a Σ5(210) grain boundary in Ir with P at interstitial site 1 and C at interstitial site 2 (2-fold supercell) was studied in PET-MAD (a learned potential), where its grain boundary segregation energy per defect equals -1.21 eV, its grain boundary energy equals 0.213 J/m2 and its grain-boundary free volume equals 0.843 Å.

Within r2SCAN, the second variant of the Σ13(510) iridium grain boundary with one chlorine atom occupying interstitial position 1 and another replacing the host atom at the roomy site is found to have a grain boundary segregation energy per defect of -3.95 eV, a grain-boundary free volume of 1.32 Å and a RA product of 0.7958 fΩ m².

Within PET-MAD (a learned potential), a (10-11) grain boundary in Ru with O at interstitial site 2, in a 2-fold supercell is found to have a grain boundary segregation energy per defect of -0.745 eV, a grain boundary energy of -0.0543 J/m2 and a grain-boundary free volume of 0.325 Å.

a Σ7 twist (0001) grain boundary in Ru with its roomy atom taken out and its tight atom taken out was studied in r2SCAN (our DFT code, relaxing), where its grain boundary segregation energy per defect equals -1.11 eV, its grain boundary energy equals 2.47 J/m2, its grain-boundary free volume equals 0.530 Å and its RA product equals 0.7182 fΩ m².

Within PET-MAD (a learned potential), a Σ19(116) grain boundary in copper with carbon interstitials at sites 1 and 3 and a third carbon atom replacing the host atom at the spacious site is found to have a grain boundary segregation energy per defect of -0.77 eV and a grain-boundary free volume of 0.749 Å.

Within PET-MAD (a learned potential), a Σ13(134) grain boundary in Cu with S in hole 1 and O in hole 2 and O for its roomy atom is found to have a grain boundary segregation energy per defect of -0.951 eV, a grain boundary energy of -0.49 J/m2 and a grain-boundary free volume of 1.27 Å.

Within r2SCAN, a (11-23) GB in Ru (configuration 2) with interstitial S at site 2 is found to have a grain boundary segregation energy per defect of -2.34 eV, a grain boundary energy of 0.717 J/m2, a grain-boundary free volume of 0.755 Å and a RA product of 0.9225 fΩ m².

Within PET-MAD (a learned potential, grain ang: 19, relaxed ang: 12), a Σ3(112) grain boundary in W with H at interstitial sites 1 and 3 is found to have a grain boundary segregation energy per defect of -0.551 eV, a grain boundary energy of -0.702 J/m2 and a grain-boundary free volume of 0.360 Å.

Within PET-MAD (a learned potential, grain ang: 16, relaxed ang: 12), the Σ11(332) boundary of molybdenum with O solute in interstice 1 is found to have a grain boundary segregation energy per defect of -2.46 eV and a grain-boundary free volume of 0.394 Å.

a (10-11) grain boundary in Ru with C for its tight atom was studied in PET-MAD (a learned potential), where its grain boundary segregation energy per defect equals 0.0304 eV, its grain boundary energy equals 0.435 J/m2 and its grain-boundary free volume equals 0.546 Å.

a Σ11(113) grain boundary in Ir with N at interstitial site 1 (2-fold supercell) was studied in r2SCAN (VASP, on a learned potential's structure, coarse mesh), where its grain boundary segregation energy per defect equals 0.311 eV and its grain boundary energy equals 0.83 J/m2.

a (11-23) grain boundary in Ru with S in hole 1 and C in hole 2 was studied in PET-MAD (a learned potential), where its grain boundary segregation energy per defect equals -1.18 eV, its grain boundary energy equals 0.255 J/m2 and its grain-boundary free volume equals 0.689 Å.